Computed values

According to hybrid DFT (HSE06), 2H-GaAs (+3% equibiaxial strain in (11-20)) has a strain perpendicular to the (11-20) plane of -1.321 %.